1. Y2CoIrB2N2 (P-4m2): r²SCAN ε_2^inter(3 eV) 11, ε_2^inter(5 eV) 6.2
2. BaW2TeO9 (P21): r²SCAN average partial charge on barium by Bader partitioning 1.72 e, average partial charge on tungsten by Bader partitioning 3.06 e, average partial charge on tellurium by Bader partitioning 2.46 e, average partial charge on oxygen by Bader partitioning -1.14 e
3. copper gold aluminum telluride (CuAuAl2Te4) (Pmn21): r2SCAN+rVV10 Al NQCC (absolute value) 1.54 MHz, highest NQR transition frequency for Al 0.436 MHz
4. La2Cu3Au intermetallic (Fmmm): r²SCAN volume 21.7 Å³ per atom
5. Cs3NaCr2Br9 (P-3m1): r2SCAN+U+rVV10 cesium 5p occupation number per atom 6.0, centre of gravity of the occupied Cs 5p states with respect to the top of the valence band -7.66 eV, chromium 3d occupation number per atom 4.6, centre of gravity of the occupied Cr 3d states with respect to the top of the valence band -2.79 eV, bromine 4p occupation number per atom 5.6, centre of gravity of the occupied Br 4p states with respect to the top of the valence band -2.63 eV
6. scandium rhodium germanide (Sc4RhGe8) (Pmm2): r²SCAN Fermi-level DOS projected onto Sc 3d orbitals (per eV per Sc atom) 0.49, Fermi-level DOS projected onto Rh 4d orbitals (per eV per Rh atom) 0.48, Fermi-level DOS projected onto Ge 4s orbitals (per eV per Ge atom) 0.028, Fermi-level DOS projected onto Ge 4p orbitals (per eV per Ge atom) 0.24
7. CuAu5Ga2 intermetallic (Pbam): r²SCAN ε_2^inter(3 eV) 9.2, ε_2^inter(5 eV) 5.0
8. CuCrRuO6 (Cc): r2SCAN+U energy above the hull (EAH) 120 meV per atom, mass density 5.59 g/cc
9. Ta5GaB2 (I4/mcm): r²SCAN boron 2p occupation number per atom 2.6, boron 2p band centre (filled states only, Fermi level at zero) -3.41 eV
10. Ca2ZnSn (Amm2): r²SCAN density of states at the Fermi energy including spin-orbit interaction 0.50 per eV per atom
11. potassium indium gallium chloride (KInGa2Cl8) (P-3m1): r2SCAN+rVV10 energy separation between the two highest valence bands 1.13 eV
12. Cm2GeMoO8 (I-4): r²SCAN formation enthalpy -2.77 eV/atom
13. Ba2GaSiP (P21/m): r2SCAN+rVV10 shifted to the HSE06 gap calculated excess of the optical onset over the energy gap 0.38 eV, E_onset (direct absorption, α = 10/μm) 0.99 eV, direct absorption coefficient at 589 nm 26 per μm, η_max of an ideal 0.5 μm thick solar cell (direct transitions only) 7.8 %
14. Ca2H3Cl (P-3m1): r²SCAN formation enthalpy -1.20 eV/atom
15. RbTl2UI8 (P-1): r2SCAN+U volume 47.9 Å³ per atom
16. BaZr(BO3)2 (R-3c): r²SCAN average partial charge on barium by Bader partitioning 1.69 e, average partial charge on zirconium by Bader partitioning 2.76 e, average partial charge on boron by Bader partitioning 2.42 e, average partial charge on oxygen by Bader partitioning -1.55 e
17. K2Bi(IO3)5 (Aem2): r2SCAN shifted to the HSE06 gap+SOC refractive index at 589 nm for light polarized along a 2.04, index of refraction along b at a wavelength of 589 nm 2.09, c-axis refractive index at 589 nm 2.05
18. yttrium iridium gold silicide (Y2Ir3AuSi4) (P-4m2): r²SCAN Fermi-level DOS projected onto Y 4d orbitals (per eV per Y atom) 0.60, Fermi-level DOS projected onto Ir 5d orbitals (per eV per Ir atom) 0.53, Fermi-level DOS projected onto Au 5d orbitals (per eV per Au atom) 0.24, Fermi-level DOS projected onto Si 3p orbitals (per eV per Si atom) 0.31
19. lead bismuth telluride (PbBi6Te10) (R-3m): r2SCAN+rVV10 Pugh's ductility index (B/G) 1.61, speed of sound (longitudinal) 2.72 km s⁻¹, S-wave velocity V_S 1.58 km s⁻¹, mean sound velocity v_m 1.76 km s⁻¹, Debye temperature θ_D 160 K, theoretical minimum κ_L 0.31 W/(m·K)
20. calcium gold germanide (Ca2Au5Ge2) (P4/mmm): r²SCAN average partial charge on calcium by Bader partitioning 1.46 e, average partial charge on gold by Bader partitioning -0.62 e, average partial charge on germanium by Bader partitioning 0.09 e
21. rubidium lead vanadium chloride (RbPb2VCl8) (P2/m): HSE magnitude of the largest V magnetic moment within atomic spheres 1.76 Bohr magnetons
22. AgAsS2O8 (R-3): r²SCAN Pugh's ductility index (B/G) 2.04, speed of sound (longitudinal) 4.19 km s⁻¹, S-wave velocity V_S 2.28 km s⁻¹, mean sound velocity v_m 2.54 km s⁻¹, Debye temperature θ_D 329 K, theoretical minimum κ_L 0.92 W/(m·K)
23. Ag5Cr2Cl12 (C2/m): r2SCAN+U volume 23.2 Å³ per atom
24. Ba2MgIn6 intermetallic (P-3m1): r²SCAN ε_2^inter(0.5 eV) 113, ε_2^inter(0.75 eV) 71, ε_2^inter(1 eV) 37, ε_2^inter(1.25 eV) 24, ε_2^inter(1.5 eV) 23, ε_2^inter(2 eV) 21
25. Ca2Pd2Hg intermetallic (Immm): r²SCAN formation enthalpy -0.70 eV/atom
26. magnesium nickel arsenide (MgNi3As2) (C2/m): r²SCAN ⟨V_Bader⟩(Mg) 5.8 Å³, ⟨V_Bader⟩(Ni) 12.7 Å³, ⟨V_Bader⟩(As) 19.2 Å³
27. BiCrO4Cl (C2/m): HSE calculated direct gap E_g^dir 3.35 eV, calculated band gap including spin-orbit coupling 2.99 eV, calculated minimum direct band gap with spin-orbit coupling 3.19 eV
28. La2Ir3Sn5 (Cmc21): r²SCAN ⟨V_Bader⟩(La) 21.1 Å³, ⟨V_Bader⟩(Ir) 25.1 Å³, ⟨V_Bader⟩(Sn) 21.1 Å³
29. MgVRhIr intermetallic (P4mm): r²SCAN density of states at the Fermi energy including spin-orbit interaction 0.62 per eV per atom, cohesive energy including spin-orbit coupling 5.02 eV/atom
30. Ru4Pt3 intermetallic (I4/mmm): r²SCAN volume 14.3 Å³ per atom
31. cesium thallium lutetium fluoride (Cs2TlLuF6) (Fm-3m): HSE calculated direct gap E_g^dir 6.30 eV, calculated band gap including spin-orbit coupling 5.76 eV, calculated minimum direct band gap with spin-orbit coupling 5.88 eV
32. strontium silver protactinium sulfide (SrAgPaS4) (Imma): r2SCAN+rVV10 a-axis electron effective mass 3.8 m0, electron effective mass m_e* along the b direction 12 m0